- MoSi₂(10-11) surface reaction PF₂* → PF* + F* (hexagonal crystal structure, Si-terminated slab): rev-vdW-DF2 (remark: the surface itself rearranges) P-F distance in the transition state (breaking bond) 1.91 Å, magnitude of the transition state's imaginary frequency (rigid slab) 241 cm-1, net Bader charge on the adsorbate in the transition state -0.92 e, zero-point correction to the forward barrier -0.04 eV